Li2CdPbO4 (space group Imma, no. 74), Imma atomic arrangement with 62% mixed pairs by PBEsol -> volume 11.3 Å³/atom
Pb3SiO5 (space group I4/mcm, no. 140) by LDA (remark: doubtful: it includes the strain energy of another functional's geometry) -> formation energy -1.88 eV/atom
CaMgO2 (space group Pmmn, no. 59) by MACE-MPA-0 (machine-learned potential) -> volume 11.9 Å³/atom
Ga2AlN2P (space group P63mc, no. 186) by r²SCAN+rVV10 -> mean density of states in a window of roughly ±0.4 eV centred on EF 0.053 states/eV per atom
Sr3Ca3As4Bi2 (space group P-62m, no. 189) by PBEsol -> formation energy -0.97 eV/atom
Pd4Co4Si3Ge (space group I4mm, no. 107) by r²SCAN -> incompressibility 197 GPa
SrB2O3F2 (space group P31m, no. 157) by SCAN+rVV10 -> volume 9.7 Å³/atom
ordered MnSe0.5Te0.5 (space group Cm, no. 8) by LDA -> maximum local spin moment 4.058 μ_B